Computed values

At the r²SCAN+rVV10 level, the reaction Mg-O + NH3 → Mg-NH2 + H-O of one molecule with one Mg-O bond in a-MgSiO$_3$ (at one typical 2.09 Å bond of the attacked MgO5 unit, leaving-group O attached to 1 Si and 3 Mg, its other bonds at 91°, 95° and 104° to this one) (remark: barely checked against measurements; a learned potential made the glass; other bonds change too; probably about 0.2 eV too low, to judge by coupled cluster on molecules; the search is unsure in glasses with a metal; includes the molecule's move from another atom, where it may react more easily; a higher saddle may lie on the way) shows an activation barrier (from the molecule's lowest state beside the bond) of 0.57 eV.
At the DFT-HSE06 level, an Y$_{\mathrm{Ge}}$ center in alpha-quartz GeO$_2$ (space group P3$_1$21) (charge 0, spin 1/2, about C1 symmetry, nucleus: O with 1 Ge at 1.81 Å and 1 Y at 2.48 Å, with the most spin) (remark: a lower, rearranged state exists) shows a principal ¹⁷O hyperfine value (smallest in size) of 87.9 MHz, a principal ¹⁷O hyperfine value (middle in size) of 91.3 MHz, a principal ¹⁷O hyperfine value (largest in size) of -314 MHz and a core-polarization part of the isotropic ¹⁷O hyperfine coupling of 115 MHz.
According to HSE06+D3(BJ), a near-interface Se vacancy with one extra Cl atom in the a-HfO$_2$/1L WSe$_2$ stack (1.6 Å from interface 1 in monolayer WSe$_2$) (remark: one site in one model; its depth differs with its charge) has a net spin moment (charge state -2) of 1 μB, a length of the Cl atom's shortest bond, to Hf (charge state -2) of 2.388 Å, an intrinsic atomic orbital (IAO) charge of the Cl atom (charge state -2) of -0.42 e and a largest Hirshfeld spin of one atom, on W (charge state -2) of 0.63 μB.
According to r²SCAN on HSE06 geometries, the La$_{\mathrm{Al}}$-Ga$_{\mathrm{Al}}$ associate in corundum (Al$_2$O$_3$) (charge +1, spin 1/2, about C1 symmetry, nucleus: O with 4 Al at 1.86 to 1.99 Å, 2.52 Å from the atom with the most spin) (remark: in a test radical the isotropic part was over 25% off the all-electron value) has an isotropic ¹⁷O hyperfine coupling a of -7.96 MHz and an axial ¹⁷O hyperfine coupling b (A∥ = a + 2b) of -9.07 MHz.
According to rev-vdW-DF2, HF on F/Rh(111) at an F precoverage of 11.9 atoms/nm² (surface cell area 1.01 nm²) (remark: this method missed its lab check on clean surfaces; an adsorbed state may be short-lived; it binds differently on the clean surface) has a change in adsorption energy from the clean surface (positive if weaker) of -0.47 eV.
According to HSE06 on r²SCAN geometries, the recoil ejection of H from the surface of HCl/Ge(100) at a coverage of 0.8 HCl per nm² (starting from the clean p(2×2) buckled-dimer surface) (H bonded to 1 surface Ge atom and 0.52 Å lower than the highest atom, initial velocity along the outward normal, 1.28 nm² supercell, T = 0 K) (remark: the same calculation in r2SCAN missed its lab check on differences between elements' cohesive energies) has a frozen-atom removal energy (to take neutral H far away with every atom frozen) of 3.12 eV.
According to HSE06 on r²SCAN geometries, In on Al's site at the Al core of the 30° Shockley partial in AlAs (space group F-43m) (Burgers vector 1/6⟨112⟩, line along ⟨110⟩, glide plane (111), core structure: glide set, with its core atoms paired along the line, one defect per 16.1 Å of line) (remark: not checked against measurements) has a most stable charge state (at the core, Fermi level at mid-gap) of 0.00 e and a most stable charge state (in the bulk, Fermi level at mid-gap) of 0.00 e.
At the DFT-PBEsol level, a Cl adatom on bare InP(110) (remark: the same calculation in r2SCAN+rVV10 missed its lab check on barriers) shows a hopping diffusion barrier in the easiest direction of 0.283 eV.
According to rev-vdW-DF2, CHCCHCHCCH$_2$C on Ir(100) has a shortest bond from adsorbate C to surface Ir of 1.92 Å and a longest C-C bond length within the adsorbate of 1.54 Å.
At the harmonic transition-state theory on RPBE//rev-vdW-DF2 level, the surface reaction TaCl$_5$_ad → TaCl$_4$_ad + Cl_ad on Si-terminated TaSi$_2$(10$\bar{1}$2) in the presence of 17.7 coadsorbed Ta per nm² (surface cell area 1.53 nm²) (remark: the layer has a lower arrangement that the search missed; the surface itself rearranges; may be too fast, as any rise to the separated fragments isn't counted) shows a log10 of the reaction probability per collision from the gas (300 °C) of 0.0.
According to DFT-r2SCAN, Ir migration by the vacancy mechanism in TiSi2 (space group Fddd) (starting from Ir on Si's site and a vacancy of Si, whose lowest pair has Ir moved to Ti's site, axes a < b < c, rich limits set by the pure elements or spontaneous vacancies, ignoring other compounds) (remark: this method missed its lab check; diffusion in real samples may be far faster) has an activation energy of diffusion with equilibrium vacancies (Ti-rich) of 1.70 eV and an activation energy of diffusion with equilibrium vacancies (Si-rich) of 2.50 eV.
At the optB88-vdW on rev-vdW-DF2 geometries level, an ordered monolayer of the thiol C6HF5S (R-SH → RS* + ½ H2, R = pentafluorophenyl) on bare Ag(111) substrate (remark: not checked against measurements; without the metal adatoms that real thiolates bind; a small difference, which magnifies errors) shows a reaction energy per added molecule (on going from 2.78 to 3.47 per nm², negative if favourable) of -1.3 eV and a reaction energy per added molecule (on going from 3.47 to 3.97 per nm², negative if favourable) of -0.6 eV.
At the PBE0-D3(BJ)//ωB97X-D3(BJ) level, the gas-phase protolysis InCp + CH3C(O)OH → In(CH3C(O)O) + CpH shows a reaction enthalpy at 298 K of 6.7 kJ/mol.
At the RPBE level, Si substituting for Ru at the coincidence interface of RuAl(110) with O-terminated α-quartz SiO2(0001) (one solute atom per 1.26 nm², matched at 10:6 surface cells, rotated by 0°, SiO2 strained by 1.1% and -1%) (remark: the same calculation in r2SCAN missed its lab check; an idealized interface, with no sites tried inside the SiO2; the partner has distorted; the host has moments that may be an artifact; the interface was relaxed in a higher electronic state; the conductor would break within itself first; the fracture surfaces are metastable; the bare oxygen-rich face may have a lower form) shows a Rice-Wang change in the work of separation per solute atom (negative if embrittling) (solute on the RuAl fracture surface) of 0.15 eV.
At the DFT-r2SCAN level, Zn- and W-codoped o-Hf$_{0.5}$Zr$_{0.5}$O$_2$ (Pca2₁), Zn at 3.12% and W at 3.12% of the cation sublattice (at zero stress, one Hf$_{15}$Zr$_{15}$ZnWO$_{64}$ SQS realization, spatially uniform switching, roles of polar and spacer layers exchanged) (remark: not checked against measurements) shows an energy of the reversed state relative to the start, with the dopants left in place of -0.7 meV per formula unit and a spontaneous polarization (half the charge switched along c) of 50.2 μC/cm².
According to DFT-HSE06, Mg on Sn's site in rutile SnO2 (space group P42/mnm) (net spin 3 μB at charge +1 and 2 μB at charge 0) (remark: the same atoms are lower as another defect; the spin is unsure; from an extrapolated curve; such values missed their lab check) has a relaxation energy (charge +1, from the geometry of charge 0) of 0.93 eV and a Huang Rhys factor (charge +1, from the geometry of charge 0) of 25.
At the DFT-r2SCAN level, Mn substituting for Cu at the Σ5 (210)[001] symmetric tilt grain boundary in fcc Cu (one Mn atom per 0.14 nm² of boundary, pulled along its normal at 0 K with the lateral lattice held, 30-site bicrystal 3.6 Å across at its narrowest with boundaries 12 Å apart, strain counted from the clean bicrystal's length, tension positive) (remark: not fully relaxed) shows a normal stress (at 20.25% strain) of 12.5 GPa and a normal stress (at 21% strain) of 12.0 GPa.
According to DFT-r2SCAN, an O atom (bonded to 2 In and 2 Zn; 3.10 Å from the defect) at an O vacancy (charge 0; the missing O was bonded to 1 Ga and 2 Zn; nearest metals Ga at 1.5 Å, Zn at 1.7 Å, Zn at 2.2 Å, Zn at 3.1 Å and Zn at 3.2 Å) in In-Ga-Zn oxide (amorphous, 1:1:4 metal atomic ratio) (remark: such values missed their lab check; a learned potential made the glass) has a quadrupole coupling C_Q of ¹⁷O of 1.83 MHz and a field-gradient asymmetry η of 0.52.
At the LAK on r²SCAN geometries level, CdTe (F-43m) with N on 3.12% of the Te sites (4.5×10²⁰ cm⁻³) (periodic array of neutral dopants, at the undoped r2SCAN+rVV10 lattice, no spin-orbit coupling) (remark: not checked against measurements) shows a Fermi level below the valence band edge (undoped host with as many holes in jellium) of 0.125 eV.
At the LAK ΔSCF on r²SCAN geometries level, a metal with a share of the trapped electrons at an O vacancy (charge 0) in In-Ga-Zn oxide (amorphous, 1:4:1 metal atomic ratio) (remark: not checked against measurements; a learned potential made the glass; some sites include a lasting rearrangement of the glass) shows a core-level Ga 2p binding-energy shift (relative to its element's mean in the defect-free film, mean over 44 sites where that is Ga) of -0.36 eV, a core-level Ga 2p binding-energy shift (relative to its element's mean in the defect-free film, lowest of 44 sites where that is Ga) of -0.98 eV, a core-level Ga 2p binding-energy shift (relative to its element's mean in the defect-free film, highest of 44 sites where that is Ga) of 0.16 eV, a scatter (1σ) of the core-level Ga 2p binding-energy shift (over 44 sites where that is Ga) of 0.26 eV, a core-level Ga 2p binding-energy shift (relative to its element's mean in the defect-free film, mean over the 34 sites where it's bonded to 3 O) of -0.34 eV and a core-level Ga 2p binding-energy shift (relative to its element's mean in the defect-free film, mean over the 10 sites where it's bonded to 4 O) of -0.44 eV.
According to r²SCAN+rVV10//rev-vdW-DF2, the reaction 2 Ni(acac)2(g) + 7 Al(CH3)3(g) + 13/2 H2(g) → Ni2Al3(s) + 4 Al(acac)(CH3)2(g) + 13 CH4(g) (acac: acetylacetonate) (remark: this method missed its lab check, putting depositions too far uphill) has an electronic reaction energy of -21.74 eV, a reaction free energy with each gas at 1 bar (200 °C) of -19.99 eV, a reaction free energy with each gas at 1 bar (300 °C) of -19.87 eV and a reaction free energy with each gas at 1 bar (400 °C) of -19.71 eV.
According to HISS, Ge on Si's site next to P on Si's site in beta-Si3N4 (space group P63/m) (net spin 1 μB at charge 0 and 0 μB at charge -1, in a metastable form at charge 0) (remark: one charge is never the lowest (negative U); it has rearranged away from the named sites; such values missed their lab check) has a vertical photoionization energy (electron release from charge -1) of 5.27 eV and a vertical emission energy if radiative (hole capture at charge -1) of 1.35 eV.
At the r²SCAN ΔSCF level, a Ga atom (with a share of the trapped electrons; neighbours O at 1.87, 1.88 and 1.98 Å; nearest metal In at 2.64 Å; 1.83 Å from the defect) at an O vacancy (charge 0; the missing O was bonded to 2 In, 1 Ga and 1 Zn; nearest metals In at 1.7 Å, Ga at 1.8 Å, In at 2.7 Å, Zn at 2.7 Å and Ga at 3.6 Å) in In-Ga-Zn oxide (amorphous, 3:1:2 metal atomic ratio) (remark: not checked against measurements; a learned potential made the glass) shows a core-level Ga 2p binding-energy shift (relative to its element's mean in the defect-free film) of -0.48 eV.
According to r²SCAN-D4//ωB97X-D3(BJ), the reaction of gaseous SiH(N(CH$_3$)$_2$)3 with BH$_3$ to give SiH$_2$(N(CH$_3$)$_2$)2 and BH$_2$N(CH$_3$)$_2$ (remark: not checked against measurements) has a reaction enthalpy at 298 K of -100.2 kJ/mol.
At the ωB97M-V/SMD//B3LYP-D4 level, Sn–O bond rupture upon HF$_2$⁻ attack on the Sn-silicate model compound SnF$_3$-OSi(OH)$_3$ in aqueous media (plus 3 explicit H2O, etchant conc. 1 M, route beginning with attachment of the incoming group to the metal) (remark: this method missed its lab check; the change with temperature is unreliable; the metal has fewer neighbors than in many solids, so may react far more easily than its film; the metal may hold too few waters; ωB97M-V's barriers on metals are below measured ones; forms with a further bridge, which can be much lower, were left out) shows a Gibbs energy barrier at 80 °C (largest rise from the reactants or any minimum reached first) of 51.8 kJ/mol and a log10 of the Eyring rate per bond in s⁻¹ (80 °C, 1 mol/L of etchant) of 5.2.
At the r²SCAN+rVV10 level, a free-standing (001) film of 6 cation layers cut from polar orthorhombic (Pca21) ZrO2 (polar axis c, 1×2 cell, with 2 × (OH⁻ added on the positive face and H⁺ added on the negative face), doped with 1 Ce for Zr per 53 Å² cell, dopants in the middle layers) (remark: not checked against measurements) shows a mean effective coordination number of Ce of 7.5, a mean bond length of Ce of 2.318 Å, a mean Bader charge of Ce of 2.41 e and a mean change in the bond vectors far from the dopants of 0.08 Å.
At the r²SCAN+rVV10//rev-vdW-DF2 level, the reaction Hf(NH3)F4* → Hf(NH2)F4* + H* on Hf/N-terminated HfN(100) (remark: this method puts whole depositions too far uphill) shows a reaction energy (each species adsorbed separately) of -1.72 eV.
At the RPBE//rev-vdW-DF2 level, the reaction MoCp2* + H* → Mo(Cp)* + CpH* on Si-terminated Mo5Si3(110) (remark: this method puts whole depositions too far uphill) shows a reaction energy (each species adsorbed separately) of -0.87 eV.
According to DFT-PBEsol, (Sc, Cl)-codoped Hf$_{0.5}$Zr$_{0.5}$O$_2$ in the antipolar Pbca structure (6.25% cation and 3.12% anion substitution, respectively) (stress-free, Hf$_{15}$Zr$_{15}$Sc$_2$O$_{62}$Cl$_2$ SQS supercell, one configuration) (remark: not checked against measurements) has an energy relative to the polar Pca21 phase of -15.7 meV per formula unit.
According to PBE0-D3(BJ)/SMD//B3LYP-D4, the aqueous InCl$_2$(H$_2$O)-AsH$_2$ + HCl reaction (In–As cleavage, InAs cluster model) (3 additional explicit water molecules, 1 M preassociated etchant, incoming ligand binds to the metal first) (remark: this method missed its lab check; includes the metal's uptake of water; the metal may hold too few waters) has a Gibbs energy of the product complex relative to the separated reactants (25 °C) of 7.8 kJ/mol.
At the r²SCAN on r²SCAN+rVV10 geometries level, a free-standing (-111) film of 6 cation layers cut from monoclinic (P21/c) Hf0.5Zr0.5O2 (Hf and Zr in alternate planes, 2×1 cell, bare, doped with 2 La for Hf and 1 O vacancy per 88 Å² cell, dopants in the middle layers) (remark: not checked against measurements) shows a solution energy (taking up hexagonal La2O3 and giving off monoclinic HfO2) of 1.123 eV per La and a magnitude of the change on doping in the vacuum-level step of 0.34 eV.
According to HISS, a V_N–H pair near the Al$_2$O$_3$/Al$_{0.25}$Ga$_{0.75}$N(0001) heterointerface (distance from interface 1 1.5 Å, within Al$_{0.25}$Ga$_{0.75}$N, (0001) Ga-face in contact with Al$_2$O$_3$) (remark: one site in one model; includes a wider rearrangement of the stack; its depth differs with its charge; the same calculation in HSE06 missed its lab check) has a transition level above valence band of Al0.25Ga0.75N (0/-2) of 4.33 eV.